According to HSE06-D3(BJ)//r2SCAN+rVV10, the reaction Al* + F* + Hhfac(g) → Al(hfac)* + HF(g) at a top Al atom (originally bonded to 5 F) on glassy AlF<sub>3</sub> (surface area of 1.39 nm² per cell) (remark: not checked against measurements; one site of one small amorphous model) has an energy change on ligand uptake of -0.31 eV. At the r2SCAN+rVV10 level, the reaction Hf* + CH3OH(g) → Hf(OCH3)* + H* (on O) at a top Hf atom (originally bonded to 6 O) on HfO<sub>2</sub>(-111) (monoclinic phase, bare surface) (surface area of 1.31 nm² per cell) (remark: not checked against measurements) shows an energy change on ligand uptake of -1.84 eV.